crystal & space group & system & method & remark & result \\
\hline
AgAl6 & R-3m & neutral Ag-on-Al antisite (site 1 of 3), 28-atom cell & DFT-HSE06 & - & D(E) averaged from about 0.4 eV below to about 0.4 eV above E_F 0.300 states/eV per atom \\
Y2Fe2CSi2 & C2/m & neutral Fe vacancy defect, 28-atom cell & HSE12 & - & D(E) averaged from about 0.4 eV below to about 0.4 eV above E_F 0.258 states/eV per atom \\
VPt3 & Pm-3m & Ni substituting for Pt, 1 in 24 & DFT-r2SCAN & doubtful & D(E) averaged from about 0.4 eV below to about 0.4 eV above E_F 0.856 states/eV per atom; spin polarisation near the Fermi level 66.58 %; total spin magnetic moment of the cell 10.04 μB; maximum local spin moment 1.814 μB \\
Y3ScGeBiTe2 & Pm & - & DFT-r2SCAN & - & D(E) averaged from about 0.4 eV below to about 0.4 eV above E_F 0.317 states/eV per atom; VRH shear modulus G 39.69 GPa; polycrystalline Young's modulus (Hill) 98.36 GPa; E_mix (ref. Sc4GeBiTe2 and Y4GeBiTe2, both P2/m) 16.30 meV atom⁻¹; ν_H 0.239; longitudinal sound velocity v_l (polycrystalline) 4.305 km s⁻¹ \\
Au4ZnGe & Fddd & neutral Ge vacancy defect, 36-atom cell & DFT-HSE06 & - & D(E) averaged from about 0.4 eV below to about 0.4 eV above E_F 0.297 states/eV per atom \\
Y4PdAg2Ga & R-3m & In substituting for Ga, 1 in 4 & N12 & - & D(E) averaged from about 0.4 eV below to about 0.4 eV above E_F 0.708 states/eV per atom \\
V2CoPd & P4/mmm & Cd substituting for Pd, 1 in 8 & HISS & - & D(E) averaged from about 0.4 eV below to about 0.4 eV above E_F 0.606 states/eV per atom \\
Pt5Au & P4/mmm & - & DFT-r2SCAN & - & D(E) averaged from about 0.4 eV below to about 0.4 eV above E_F 1.250 states/eV per atom \\
MgPt5Ag2 & C2/m & neutral O interstitial, 32-atom cell & DFT-r2SCAN & - & D(E) averaged from about 0.4 eV below to about 0.4 eV above E_F 0.610 states/eV per atom \\
V2HfTa2C5 & R3m & B substituting for C (next to 3 Hf and 3 Ta), 1 in 20 & OFR2 & - & D(E) averaged from about 0.4 eV below to about 0.4 eV above E_F 0.358 states/eV per atom \\
PtNi2Cu3Al6 & I4mm & In substituting for Al (next to 6 Al, 2 Cu, 4 Ni and 2 Pt), 16.7% In & WC & - & D(E) averaged from about 0.4 eV below to about 0.4 eV above E_F 0.281 states/eV per atom \\
Mg7Sn & I4/mmm & In substituting for Sn, 1 in 9 & TPSS & - & D(E) averaged from about 0.4 eV below to about 0.4 eV above E_F 0.395 states/eV per atom \\
NbMoSSe3 & Pmm2 & As substituting for S, 1 in 4 & GFN1-xTB (tight binding) & - & D(E) averaged from about 0.4 eV below to about 0.4 eV above E_F 0.704 states/eV per atom \\
ordered GaAs0.375Sb0.625 & P1 & neutral As vacancy defect (site 1 of 3), 32-atom cell & DFT-PBEsol & - & D(E) averaged from about 0.4 eV below to about 0.4 eV above E_F 0.134 states/eV per atom \\
RuAgCuO4 & Imma & neutral Ag vacancy defect, 28-atom cell & SCAN+rVV10 & - & D(E) averaged from about 0.4 eV below to about 0.4 eV above E_F 0.353 states/eV per atom; spin polarisation near the Fermi level 11.27 %; total spin magnetic moment of the cell 7.836 μB; maximum local spin moment 1.779 μB \\
WIr2Rh & Amm2 & - & DFT-r2SCAN & - & D(E) averaged from about 0.4 eV below to about 0.4 eV above E_F 0.595 states/eV per atom \\
Mg2ZrPt3 & P-3m1 & Cd substituting for Mg (site 3 of 3), 1 in 12 & DFT-r2SCAN & - & D(E) averaged from about 0.4 eV below to about 0.4 eV above E_F 0.459 states/eV per atom \\
TaNb6C3N4 & Cm & - & vdW-DF-cx & - & D(E) averaged from about 0.4 eV below to about 0.4 eV above E_F 0.481 states/eV per atom \\
VRuRh4 & P2/m & - & DFT-HSE06 & - & D(E) averaged from about 0.4 eV below to about 0.4 eV above E_F 0.691 states/eV per atom \\
UCu2As2 & P-3m1 & neutral Cu vacancy defect, 30-atom cell & DFT-PBEsol & - & D(E) averaged from about 0.4 eV below to about 0.4 eV above E_F 1.048 states/eV per atom; spin polarisation near the Fermi level 89.51 %; total spin magnetic moment of the cell 11 μB; maximum local spin moment 1.752 μB \\
Ti3PtSi4 & Pm & Ta substituting for Ti (site 3 of 3), 1 in 12 & DFT-r2SCAN & - & D(E) averaged from about 0.4 eV below to about 0.4 eV above E_F 0.552 states/eV per atom \\
HfZrTaSi6 & P2 & neutral Zr vacancy defect, 36-atom cell & DFT-PBEsol & - & D(E) averaged from about 0.4 eV below to about 0.4 eV above E_F 0.341 states/eV per atom \\
L12 TaRh3 & - & Ag substituting for Ta, 1 in 8 & r²SCAN+SOC & - & D(E) averaged from about 0.4 eV below to about 0.4 eV above E_F 0.697 states/eV per atom \\
BaNiGe & Pnma & Sb substituting for Ge, 1 in 8 & vdW-DF2 & - & D(E) averaged from about 0.4 eV below to about 0.4 eV above E_F 0.611 states/eV per atom \\
Ta5Nb2C7 & R-3m & - & r²SCAN+SOC & - & D(E) averaged from about 0.4 eV below to about 0.4 eV above E_F 0.312 states/eV per atom \\
trigonal BaSi2 & - & neutral K at an interstitial site, 54-atom cell & DFT-r2SCAN & doubtful: the cells may differ in a second way, such as a distortion that only some of them made, so their differences needn't come from the stated change & D(E) averaged from about 0.4 eV below to about 0.4 eV above E_F 0.298 states/eV per atom \\
Hf2TiTe6 & - & two-dimensional crystal & HSEsol & doubtful & D(E) averaged from about 0.4 eV below to about 0.4 eV above E_F 0.192 states/eV per atom \\
RuCo2Al3 & P4/mmm & - & DFT-r2SCAN & - & D(E) averaged from about 0.4 eV below to about 0.4 eV above E_F 0.419 states/eV per atom \\
HfTi5Nb2N8 & I4/mmm & neutral N interstitial, 32-atom cell & r²SCAN+SOC & - & D(E) averaged from about 0.4 eV below to about 0.4 eV above E_F 0.394 states/eV per atom \\
Ru2Ni3PtAl6 & P4/mmm & - & DFT-PBEsol & - & D(E) averaged from about 0.4 eV below to about 0.4 eV above E_F 0.390 states/eV per atom \\
Hf3AlCN & P-3m1 & neutral Hf vacancy defect (next to 6 N), 48-atom cell & DFT-r2SCAN & - & D(E) averaged from about 0.4 eV below to about 0.4 eV above E_F 0.308 states/eV per atom \\
LaCoGeN & P4/nmm & - & DFT-PBEsol & - & D(E) averaged from about 0.4 eV below to about 0.4 eV above E_F 0.501 states/eV per atom \\